{"formula": "BaCd2O3", "sg": "P-3m1", "xc": "GGA-PBEsol", "elastic stiffness coefficient c33 [GPa]": 162.1, "elastic stiffness coefficient c44 [GPa]": 38.84, "VRH Poisson's ratio": 0.368, "polycrystalline longitudinal sound velocity [km s⁻¹]": 4.580, "v_t (polycrystal) [km s⁻¹]": 2.092, "θ_D^el [K]": 283.5}
{"formula": "Sc3Rh2Zn", "sg": "P4/mmm", "xc": "GGA-PBEsol", "elastic stiffness coefficient c33 [GPa]": 162.5, "elastic stiffness coefficient c44 [GPa]": 60.56, "VRH Poisson's ratio": 0.306, "polycrystalline longitudinal sound velocity [km s⁻¹]": 5.337, "v_t (polycrystal) [km s⁻¹]": 2.822, "θ_D^el [K]": 366.8}
{"formula": "YCu₂Ga₃", "sg": "P6/mmm, no. 191", "xc": "GGA-PBEsol", "elastic stiffness coefficient c33 [GPa]": 201.2, "elastic stiffness coefficient c44 [GPa]": 65.22, "isotropically averaged Drude plasma energy [eV]": 5.040, "intraband plasma energy for polarisation parallel to the basal plane [eV]": 5.092, "c-axis unscreened plasma energy [eV]": 4.934, "ρ_0λ averaged over transport directions [10⁻¹⁶ Ω m²]": 14.84}
{"formula": "ordered WTiGe₁.₅Si₂.₅", "sg": "P4mm, no. 99", "xc": "GGA-PBEsol", "elastic stiffness coefficient c33 [GPa]": 352.7, "elastic stiffness coefficient c44 [GPa]": 181.2, "VRH Poisson's ratio": 0.190, "polycrystalline longitudinal sound velocity [km s⁻¹]": 6.658, "v_t (polycrystal) [km s⁻¹]": 4.120, "θ_D^el [K]": 558.9}
{"formula": "CaVO₂H", "sg": "P4/mmm, no. 123", "xc": "GGA-PBEsol", "remark": "not the ground state; doubtful", "elastic stiffness coefficient c33 [GPa]": 247.5, "elastic stiffness coefficient c44 [GPa]": 60.39, "VRH Poisson's ratio": 0.259, "polycrystalline longitudinal sound velocity [km s⁻¹]": 8.307, "v_t (polycrystal) [km s⁻¹]": 4.737, "θ_D^el [K]": 727.8}
{"formula": "TaNb₂Mn₃", "sg": "P4/mmm, no. 123", "xc": "GGA-PBEsol", "elastic stiffness coefficient c33 [GPa]": 474.4, "elastic stiffness coefficient c44 [GPa]": 71.14, "VRH Poisson's ratio": 0.316, "polycrystalline longitudinal sound velocity [km s⁻¹]": 6.017, "v_t (polycrystal) [km s⁻¹]": 3.120, "θ_D^el [K]": 432.8}
{"formula": "CdCN₂", "sg": "I-42d, no. 122", "xc": "GGA-PBEsol", "elastic stiffness coefficient c33 [GPa]": 151.2, "elastic stiffness coefficient c44 [GPa]": 13.63, "VRH Poisson's ratio": 0.392, "polycrystalline longitudinal sound velocity [km s⁻¹]": 4.198, "v_t (polycrystal) [km s⁻¹]": 1.768, "θ_D^el [K]": 233.2}
{"formula": "Zr₃RuZn₂", "sg": "P4/mmm, no. 123", "xc": "GGA-PBEsol", "elastic stiffness coefficient c33 [GPa]": 167.7, "elastic stiffness coefficient c44 [GPa]": 61.99, "VRH Poisson's ratio": 0.335, "polycrystalline longitudinal sound velocity [km s⁻¹]": 5.096, "v_t (polycrystal) [km s⁻¹]": 2.539, "θ_D^el [K]": 326.7}
{"formula": "ZnLa₂SiO₆", "sg": "R-3, no. 148", "xc": "GGA-PBEsol", "elastic stiffness coefficient c33 [GPa]": 327.6, "elastic stiffness coefficient c44 [GPa]": 64.19, "VRH Poisson's ratio": 0.359, "polycrystalline longitudinal sound velocity [km s⁻¹]": 6.071, "v_t (polycrystal) [km s⁻¹]": 2.846, "θ_D^el [K]": 427.3}
{"formula": "Mo₄AlC₂As", "sg": "P-6m2, no. 187", "xc": "GGA-PBEsol", "elastic stiffness coefficient c33 [GPa]": 365.3, "elastic stiffness coefficient c44 [GPa]": 63.07, "VRH Poisson's ratio": 0.325, "polycrystalline longitudinal sound velocity [km s⁻¹]": 6.301, "v_t (polycrystal) [km s⁻¹]": 3.210, "θ_D^el [K]": 454.1}
{"formula": "SrSbAsO₆", "sg": "P312, no. 149", "xc": "GGA-PBEsol", "elastic stiffness coefficient c33 [GPa]": 121.5, "elastic stiffness coefficient c44 [GPa]": 43.59, "VRH Poisson's ratio": 0.289, "polycrystalline longitudinal sound velocity [km s⁻¹]": 5.887, "v_t (polycrystal) [km s⁻¹]": 3.207, "θ_D^el [K]": 446.6}
{"formula": "Zr₃Se₅Te", "sg": "P3m1, no. 156", "xc": "rVV10", "elastic stiffness coefficient c33 [GPa]": 44.53, "elastic stiffness coefficient c44 [GPa]": 11.40, "VRH Poisson's ratio": 0.243}
{"formula": "Sr₂CdO₃", "sg": "I4/mmm, no. 139", "xc": "GGA-PBEsol", "elastic stiffness coefficient c33 [GPa]": 190.3, "elastic stiffness coefficient c44 [GPa]": 51.56, "VRH Poisson's ratio": 0.265, "polycrystalline longitudinal sound velocity [km s⁻¹]": 5.380, "v_t (polycrystal) [km s⁻¹]": 3.042, "θ_D^el [K]": 403.9}
{"formula": "BaMgZn₂Ga₂", "sg": "P-3m1, no. 164", "xc": "HSE", "elastic stiffness coefficient c33 [GPa]": 83.91, "elastic stiffness coefficient c44 [GPa]": 22.49, "VRH Poisson's ratio": 0.236, "polycrystalline longitudinal sound velocity [km s⁻¹]": 4.080, "v_t (polycrystal) [km s⁻¹]": 2.399, "θ_D^el [K]": 279.7}
{"formula": "CaInFeF6", "sg": "P312", "xc": "r²SCAN", "elastic stiffness coefficient c33 [GPa]": 22.91, "elastic stiffness coefficient c44 [GPa]": 9.48, "largest atomic spin magnetic moment [μB]": 4.157, "VRH Poisson's ratio": 0.365, "polycrystalline longitudinal sound velocity [km s⁻¹]": 3.491, "v_t (polycrystal) [km s⁻¹]": 1.610}
{"formula": "Au₃BiS₄", "sg": "I-42m, no. 121", "xc": "GGA-PBEsol", "elastic stiffness coefficient c33 [GPa]": 82.04, "elastic stiffness coefficient c44 [GPa]": 13.91, "VRH Poisson's ratio": 0.443, "polycrystalline longitudinal sound velocity [km s⁻¹]": 3.312, "v_t (polycrystal) [km s⁻¹]": 1.058, "θ_D^el [K]": 124.9}
{"formula": "W₅AlN₆", "sg": "P3m1, no. 156", "xc": "GGA-PBEsol", "elastic stiffness coefficient c33 [GPa]": 651.8, "elastic stiffness coefficient c44 [GPa]": 60.57, "VRH Poisson's ratio": 0.377, "polycrystalline longitudinal sound velocity [km s⁻¹]": 5.663, "v_t (polycrystal) [km s⁻¹]": 2.515, "θ_D^el [K]": 375.6}
{"formula": "Y₃CoAl₃Si₂", "sg": "P-62m, no. 189", "xc": "SG4", "elastic stiffness coefficient c33 [GPa]": 191.2, "elastic stiffness coefficient c44 [GPa]": 108.8, "VRH Poisson's ratio": 0.193, "polycrystalline longitudinal sound velocity [km s⁻¹]": 6.691, "v_t (polycrystal) [km s⁻¹]": 4.126, "θ_D^el [K]": 514.0}
{"formula": "Ir3ZnGa2", "sg": "P4/mmm", "xc": "HSE", "elastic stiffness coefficient c33 [GPa]": 374.1, "elastic stiffness coefficient c44 [GPa]": 111.6, "VRH Poisson's ratio": 0.302, "polycrystalline longitudinal sound velocity [km s⁻¹]": 4.961, "v_t (polycrystal) [km s⁻¹]": 2.640, "θ_D^el [K]": 367.2}
{"formula": "ordered Sr₀.₅Ca₀.₅PdSi", "sg": "P4mm, no. 99", "xc": "HSE", "elastic stiffness coefficient c33 [GPa]": 76.43, "elastic stiffness coefficient c44 [GPa]": 34.73, "VRH Poisson's ratio": 0.263, "polycrystalline longitudinal sound velocity [km s⁻¹]": 4.461, "v_t (polycrystal) [km s⁻¹]": 2.531, "θ_D^el [K]": 299.4}
{"formula": "CaMgAu2Sn", "sg": "I-4m2", "xc": "GGA-PBEsol", "elastic stiffness coefficient c33 [GPa]": 116.4, "elastic stiffness coefficient c44 [GPa]": 17.03, "VRH Poisson's ratio": 0.411}
{"formula": "Sc₄ZrRh", "sg": "P4/mmm, no. 123", "xc": "GGA-PBEsol", "elastic stiffness coefficient c33 [GPa]": 88.60, "elastic stiffness coefficient c44 [GPa]": 46.10, "isotropically averaged Drude plasma energy [eV]": 2.931, "intraband plasma energy for polarisation parallel to the basal plane [eV]": 3.133, "c-axis unscreened plasma energy [eV]": 2.478, "ρ_0λ averaged over transport directions [10⁻¹⁶ Ω m²]": 16.18}
{"formula": "Sc₂TiSiC", "sg": "P4/mmm, no. 123", "xc": "GGA-PBEsol", "elastic stiffness coefficient c33 [GPa]": 326.0, "elastic stiffness coefficient c44 [GPa]": 84.29, "VRH Poisson's ratio": 0.208, "polycrystalline longitudinal sound velocity [km s⁻¹]": 8.273, "v_t (polycrystal) [km s⁻¹]": 5.024, "θ_D^el [K]": 660.5}
{"formula": "Cu₂ZnPbTe₄", "sg": "I-42m, no. 121", "xc": "GGA-PBEsol", "elastic stiffness coefficient c33 [GPa]": 65.52, "elastic stiffness coefficient c44 [GPa]": 23.62, "VRH Poisson's ratio": 0.344, "polycrystalline longitudinal sound velocity [km s⁻¹]": 3.351, "v_t (polycrystal) [km s⁻¹]": 1.635, "θ_D^el [K]": 178.6}
{"formula": "ordered In₀.₂Al₀.₈P₀.₆As₀.₄", "sg": "I-4m2, no. 119", "xc": "HSE", "elastic stiffness coefficient c33 [GPa]": 118.9, "elastic stiffness coefficient c44 [GPa]": 55.70, "VRH Poisson's ratio": 0.269, "Vickers hardness H_V from an empirical formula [GPa]": 6.648, "polycrystalline longitudinal sound velocity [km s⁻¹]": 6.352, "v_t (polycrystal) [km s⁻¹]": 3.572}
{"formula": "SnSc₂Se₄", "sg": "R-3m, no. 166", "xc": "rVV10", "elastic stiffness coefficient c33 [GPa]": 54.29, "elastic stiffness coefficient c44 [GPa]": 12.14, "VRH Poisson's ratio": 0.290, "directionally averaged hole effective mass (harmonic mean) [m_0]": 0.612}
{"formula": "MgInZr₈Au₂", "sg": "I4/mmm, no. 139", "xc": "GGA-PBEsol", "elastic stiffness coefficient c33 [GPa]": 130.8, "elastic stiffness coefficient c44 [GPa]": 62.55, "VRH Poisson's ratio": 0.343, "polycrystalline longitudinal sound velocity [km s⁻¹]": 4.206, "v_t (polycrystal) [km s⁻¹]": 2.058, "θ_D^el [K]": 248.7}
{"formula": "Cs₃WO₃F₃", "sg": "R3, no. 146", "xc": "GGA-PBEsol", "elastic stiffness coefficient c33 [GPa]": 34.02, "elastic stiffness coefficient c44 [GPa]": 13.72, "VRH Poisson's ratio": 0.365, "polycrystalline longitudinal sound velocity [km s⁻¹]": 2.835, "v_t (polycrystal) [km s⁻¹]": 1.307, "θ_D^el [K]": 158.5}
{"formula": "ordered Sr₂.₅Ca₀.₅MgAg₂", "sg": "I4/mmm, no. 139", "xc": "GGA-PBEsol", "elastic stiffness coefficient c33 [GPa]": 34.41, "elastic stiffness coefficient c44 [GPa]": 17.82, "VRH Poisson's ratio": 0.295, "polycrystalline longitudinal sound velocity [km s⁻¹]": 3.224, "v_t (polycrystal) [km s⁻¹]": 1.738, "θ_D^el [K]": 186.4}
{"formula": "MgAg2GeS4", "sg": "I-4", "xc": "GGA-PBEsol", "elastic stiffness coefficient c33 [GPa]": 78.78, "elastic stiffness coefficient c44 [GPa]": 21.97, "VRH Poisson's ratio": 0.377, "polycrystalline longitudinal sound velocity [km s⁻¹]": 4.564, "v_t (polycrystal) [km s⁻¹]": 2.029, "θ_D^el [K]": 244.2}
{"formula": "Hf4ZnO2S", "sg": "P-6m2", "xc": "GGA-PBEsol", "elastic stiffness coefficient c33 [GPa]": 210.0, "elastic stiffness coefficient c44 [GPa]": 58.40, "VRH Poisson's ratio": 0.345, "polycrystalline longitudinal sound velocity [km s⁻¹]": 4.486, "v_t (polycrystal) [km s⁻¹]": 2.182, "θ_D^el [K]": 299.2}
{"formula": "CaNiLiGa", "sg": "R3m", "xc": "HSE", "elastic stiffness coefficient c33 [GPa]": 51.37, "elastic stiffness coefficient c44 [GPa]": 19.06, "VRH Poisson's ratio": 0.304, "polycrystalline longitudinal sound velocity [km s⁻¹]": 4.420, "v_t (polycrystal) [km s⁻¹]": 2.344, "θ_D^el [K]": 292.7}